Computed values

When initially bare Si0.5Ge0.5(100), with buckled dimers (p(2×2)), after adsorbing 3.3 Br per nm² (1.23 nm^2 surface supercell) is calculated with RPBE//r2SCAN+rVV10 (remark: one random arrangement of the alloy; r2SCAN+rVV10 missed its lab check on level shifts), the shift of the vacuum level from the unmodified surface (against the potential deep in the slab) is 0.55 eV.

We ran HSE06 on r2SCAN geometries on C (Fd-3m) (under a constant hydrostatic pressure of 8 GPa, in tension along [100], other stresses relaxed, stress and strain counted from the hydrostatic state) (remark: on a coarse k-mesh that may miss the band edges) and found that its band gap (at r2SCAN's highest stress) is 0.84 eV.

When the reaction Ru(CH3)Cp(CO)2* → Ru(CH2)Cp(CO)2* + H* on Ru(0001) is calculated with rev-vdW-DF2 (remark: this method missed its lab check; it probably has a faster way to split), the activation barrier from the adsorbed reactant is 0.31 eV and the energy of the transition state relative to the gas-phase reactant is -2.52 eV.

When Au1 I1 Te2 (Pmma, no. 51) (relaxed using the r2SCAN functional, b the shortest axis and a the longest) is calculated with r²SCAN (remark: without dispersion, so weakly bound layers or chains may lie too far apart; its Fermi surface is small, so slight doping could change this greatly), the product ρλ of resistivity and mean free path (constant mean free path, along a) is 547 ×10⁻¹⁶ Ω m², the product ρλ of resistivity and mean free path (constant mean free path, along b) is 141 ×10⁻¹⁶ Ω m², the product ρλ of resistivity and mean free path (constant mean free path, along c) is 262 ×10⁻¹⁶ Ω m² and the product ρλ of resistivity and mean free path (constant mean free path, from the conductivity's mean over directions) is 236 ×10⁻¹⁶ Ω m².

When the initial uptake of HfI4 after the inhibitor 3-hexyne (100 Pa; a full layer wherever it stays) on bare Cu(111) as against amorphous HfO2 with 6.7 × 10¹⁴ OH/cm² (P_prec = 10 Pa) is calculated with transition-state theory on rev-vdW-DF2//r2SCAN+rVV10 (no better than guessing on published processes) (remark: this method missed its lab check on sticking probabilities; first steps on ideal surfaces, not a film's selectivity; one patch of a glass that a learned potential made; this approach missed its lab check on selectivity; uptake on Cu(111) is rough; uptake on HfO2 may be too high), the log10 of the uptake rate on Cu(111) over that on HfO2 (150 °C) is 0.0 and the log10 of the uptake rate on Cu(111) over that on HfO2 (350 °C) is -0.9.

We ran PBEsol on r2SCAN geometries on vacancy-assisted Ni migration in tantalum nitride TaN (P-6m2, no. 187) (occupying the Ta lattice site, associated with a missing Ta atom) (remark: the same calculation in r2SCAN missed its lab check; a lower path may be missing) and found that its activation energy of diffusion at a fixed vacancy concentration is 2.59 eV.

When Si-site Hg (Hg_Si) in α-quartz SiO2 (total magnetic moment 0 μB for q = 0 and 1 μB for q = -1, metastable configuration at q = 0) is calculated with HSE (remark: a lower electronic state was found; such values missed their lab check), the relaxation energy (charge 0, from the geometry of charge -1) is 1.05 eV, the Huang Rhys factor (charge 0, from the geometry of charge -1) is 57, the effective phonon energy (charge 0, along the 0/-1 configuration coordinate) is 13 meV, the relaxation energy (charge -1, from the geometry of charge 0) is 1.40 eV, the Huang Rhys factor (charge -1, from the geometry of charge 0) is 88 and the effective phonon energy (charge -1, along the 0/-1 configuration coordinate) is 13 meV.

When gaseous Te(SiMe3)Cl (name: chloro(trimethylsilyl)tellurium) is calculated with ωB97X-D3(BJ), the Te-Si distance is 2.493 Å, the Te-Cl distance is 2.345 Å and the Cl-Te-Si angle is 92 degrees.

When CaSb2 (P21/m) (r2SCAN structure, axes b < a < c) is calculated with HSE (remark: without dispersion, so weakly bound layers or chains may lie too far apart), the product ρλ of resistivity and mean free path (constant mean free path, from the conductivity's mean over directions) is 87.4 ×10⁻¹⁶ Ω m².

We ran binary-encounter-Bethe (BEB) theory on Hartree-Fock orbitals with an ωB97M-V threshold on gaseous Ir(CNMe) (name: (methyl isocyanide)iridium) (remark: not checked against measurements; Hartree-Fock's electronic state may differ from DFT's) and found that its total electron-impact ionization cross section at 50 eV is 12.6 Å², its total electron-impact ionization cross section at 70 eV is 13.1 Å², its total electron-impact ionization cross section at 100 eV is 12.7 Å², its total electron-impact ionization cross section at 200 eV is 10.1 Å², its total electron-impact ionization cross section at 500 eV is 5.98 Å² and its total electron-impact ionization cross section at 1000 eV is 3.64 Å².

We ran r2SCAN molecular dynamics on one impact of a neutral 15 eV He atom on clean (100)-oriented tungsten surface (normal incidence, impact parameters 1.21 and 1.58 Å to two top-layer W atoms, slab at 0 K, depth measured from the topmost host atom, positive inward) (remark: one trajectory, not a mean) and found that its depth of the projectile (at 0.5 fs) is -3.27 Å, its depth of the projectile (at 2.9 fs) is -2.62 Å, its depth of the projectile (at 5.4 fs) is -1.97 Å, its depth of the projectile (at 7.8 fs) is -1.32 Å, its depth of the projectile (at 10.5 fs) is -0.68 Å and its depth of the projectile (at 14 fs) is -0.10 Å.

We ran rev-vdW-DF2 on the transition state for C diffusion into Pd(100) (C coverage 1.6 atoms/nm², between the most stable surface site and the most stable subsurface site up to 2.15 Å deep) and found that its largest displacement of a host atom is 0.76 Å and its strain energy of the host lattice is 0.83 eV.

When InGaZnO4 (R3m) with Al on 6.25% of the Zn sites (7.7×10²⁰ cm⁻³) (crystal with Ga and Zn in separate layers, periodic array of neutral dopants, at the undoped r2SCAN lattice, no spin-orbit coupling) is calculated with TASK on r2SCAN geometries (remark: the same calculation in HSE06 missed its lab check), the optical effective mass along c (undoped host with as many electrons in rigid bands) is 0.414 m_e and the optical effective mass perpendicular to c (undoped host with as many electrons in rigid bands) is 0.396 m_e.

When a single Mo adatom on a 2-ML pseudomorphic Ag film on Mo(110) is calculated with GGA-PBEsol (remark: the same calculation in r2SCAN+rVV10 missed its lab check on metal adatoms; the added element's arrangement is assumed), the adsorption energy from the free atom (negative if bound) is -2.520 eV.

When wurtzite-type AlN with strontium substituted on 12.5% and tin on 12.5% of the cation sites (cell and ions relaxed to zero stress, single Al36Sr6Sn6N48 SQS cell) is calculated with r2SCAN+rVV10 (remark: this method missed its lab check), the optical permittivity perpendicular to c is 4.94 and the optical permittivity along c is 5.07.

We ran B2GP-PLYP-D3(BJ)//ωB97X-D3(BJ) on the gas-phase dissociative electron attachment e⁻ + SMe → CH3⁻ + S (parent molecule: methanethiyl radical) (remark: not checked against measurements) and found that its thermochemical threshold energy at 0 K is 3.05 eV.

We ran ωB97M-V/SMD//B3LYP-D4 on Ga–N bond cleavage by aqueous HF in [Ga(OH)3–NH2]⁻ (a cluster model of GaN in alkaline solution) (plus 3 explicit H2O, etchant conc. 1 M, route beginning with attachment of the incoming group to the metal) (remark: this method missed its lab check; includes the metal's uptake of water; the metal may hold too few waters) and found that its electronic energy of the reactant complex relative to the separated reactants is -132.9 kJ/mol, its electronic energy of the first transition state relative to the separated reactants (Ga-F forms) is -122.2 kJ/mol, its electronic energy of the intermediate relative to the separated reactants (with the bond whole and a new group other than water on the metal) is -151.3 kJ/mol, its electronic energy of the second transition state relative to the separated reactants (Ga-N breaks) is -118.1 kJ/mol and its electronic energy of the product complex relative to the separated reactants is -124.5 kJ/mol.

We ran r2SCAN with HSE06 band edges on a Ta interstitial defect (Ta_i) in tetragonal PbTiO3 (remark: a lower state may be missing; spin-orbit coupling matters here, and is left out; less sure for a partly filled d or f shell; the host's gap is unsure; the guest may have taken a host atom's site) and found that its transition level above valence band (+4/+2) is 2.48 eV and its transition level below conduction band (+4/+2) is 0.57 eV.

We ran HSE06 on r2SCAN geometries on a Ga atom (bonded to 5 O; 2.76 Å from the defect) at interstitial H (charge -1; as a hydroxyl; nearest metals Ga at 2.4 Å, Ga at 2.7 Å, Ga at 2.8 Å, Ga at 2.9 Å and Ga at 3.1 Å) in a-Ga2O3 (remark: such values missed their lab check; a learned potential made the glass; metals trap two of the electrons, and in HSE06 such forms are almost never as stable as charge +1) and found that its quadrupole coupling C_Q of ⁷¹Ga is 16.5 MHz.

We ran RPBE//r2SCAN+rVV10 on the ligand transfer F* + Si(CH3)4 → CH3* + SiF(CH3)3, which hands CH3 to a top Al atom (originally bonded to 4 F and 2 O) on amorphous AlOF (1.39 nm² cell) (remark: not checked against measurements; one site of one small amorphous model; the ligand ends on another atom; the starting site has a lower form) and found that its reaction energy (from the separated reactants to the separated products) is 0.66 eV and its desorption energy of the gaseous product is -1.22 eV.

We ran HSE on thiospinel CuCo2S4 (at the r2SCAN equilibrium geometry) and found that its mean Fermi velocity is 4.64 ×10⁵ m/s.

We ran BEEF-vdW on rescaled rev-vdW-DF2 geometries on the Ti_Si defect 0.6 Å beneath the Co/Si-terminated (100) surface of CoSi (remark: the same calculation in rev-vdW-DF2 missed its lab check on pure metals) and found that its segregation energy (from the like site 4.4 Å deep, negative if this site is favored) is -0.23 eV.

When O-site Te (Te_O) in monoclinic ZrO2 (P21/c, no. 14) (oxygen site having 3 zirconium neighbours, mean distance 2.09 Å, excess of spin-up over spin-down worth 1 μB at charge +1 and 0 μB at charge 0) is calculated with DD-r2SCAN (remark: it has rearranged away from the named sites; one charge is never the lowest (negative U); such values missed their lab check), the vertical emission energy if radiative (electron capture at charge +1) is 1.85 eV and the vertical photoionization energy (electron release from charge 0) is 3.98 eV.

We ran CCSD(T)//ωB97X-D3(BJ) on the gas-phase abstraction reaction of H atoms with NbCl5 to give NbCl4 and HCl (remark: the same calculation in ωB97M-V missed its lab check on transition metals' reaction enthalpies) and found that its reaction enthalpy at 298 K is -151.4 kJ/mol.

When intermetallic LaAl (Cmcm, no. 63) (r²SCAN geometry, cell setting with c < b < a) is calculated with LAK + Boltzmann transport with a constant mean free path (remark: the same calculation in r2SCAN missed its lab check; so anisotropic that a polycrystal's value can lie far from the mean), the ordinary weak-field Hall coefficient at 295 K (negative if electron-like) (field along a) is -12.3 ×10⁻¹⁰ m³/C, the ordinary weak-field Hall coefficient at 295 K (negative if electron-like) (field along b) is 17.0 ×10⁻¹⁰ m³/C, the ordinary weak-field Hall coefficient at 295 K (negative if electron-like) (field along c) is -17.0 ×10⁻¹⁰ m³/C and the ordinary weak-field Hall coefficient at 295 K (negative if electron-like) (averaged over directions) is -4.11 ×10⁻¹⁰ m³/C.

We ran r2SCAN+SOC on epsilon-NiIn (P6/mmm) (r2SCAN structure) and found that its ballistic conductance per area (across the (0001) plane) is 0.913 ×10¹⁵ S/m², its ballistic conductance per area (across the (10-10) plane) is 0.320 ×10¹⁵ S/m², its ballistic conductance per area (across the (11-20) plane) is 0.322 ×10¹⁵ S/m² and its ballistic conductance per area (across the (10-11) plane) is 0.707 ×10¹⁵ S/m².

When aniline adsorbed on 4H-SiC(0001) with 1 ML of OH (one atop each surface Si) (simulation cell cross-section 0.98 nm²) is calculated with optB88-vdW//r2SCAN+rVV10 (remark: not checked against measurements; on the hexagonally stacked one of this polytype's two terraces), the molecular adsorption energy (negative if bound) is -0.74 eV.

When H_O (one H on an O site) in amorphous In-Sn-Zn oxide with In:Sn:Zn = 3:1:2 (average over sites, Fermi energy at the conduction band bottom, with respect to ½O2 and ½H2) is calculated with r²SCAN (remark: a learned potential made the glass; not checked against measurements), the formation energy (charge +1) is 2.62 eV.

We ran ωB97M-V/SMD//B3LYP-D4 on the aqueous cleavage of the Si-N bond of Si(NHSiH3)2F-NHSiH3 (a cluster model of silicon nitride) by acid hydrolysis with H3O⁺ (3 further explicit waters, etchant at 1 mol/L, associative path) (remark: this method missed its lab check; ωB97M-V's Si-N barriers are far below those from measured etch rates) and found that its Gibbs energy barrier at 25 °C (largest rise from the reactants or any minimum reached first) is 46.6 kJ/mol, its log10 of the Eyring rate per bond in s⁻¹ (25 °C, 1 mol/L of etchant) is 4.6 and its log10 of the second-order Eyring rate constant per bond in L mol⁻¹ s⁻¹ (25 °C, dilute limit) is 4.6.

When gaseous HfCpF3 (name: (cyclopentadienyl)trifluorohafnium) is calculated with ωB97X-D3(BJ), the shortest Hf-C distance (center to ligand) is 2.494 Å, the longest Hf-C distance (center to ligand) is 2.502 Å, the Hf-F distance (center to ligand) is 1.921 Å, the smallest Cp-Hf-F angle is 113 degrees, the largest Cp-Hf-F angle is 114 degrees and the F-Hf-F angle is 105 degrees.

When an O atom (neighbours Ga at 1.84 Å (which has 4 O), Ga at 1.84 Å (4 O), In at 2.20 Å (6 O)) in amorphous indium gallium zinc oxide with an atomic ratio of In:Ga:Zn = 4:2:3 (undefected host, quenched structure no. 3) is calculated with LAK ΔSCF on r2SCAN geometries (remark: not checked against measurements; a learned potential made the glass), the core-level O 1s binding-energy shift (relative to its element's mean in the defect-free film) is 0.36 eV.

When an isolated pair of neutral Be and Ru atoms (lowest electronic state found, head-on collision, by centre-of-mass energy) is calculated with scalar-relativistic LDA (remark: not checked against measurements), the distance of closest approach (at 1000 eV) is 0.354 Å and the distance of closest approach (at 3000 eV) is 0.2154 Å.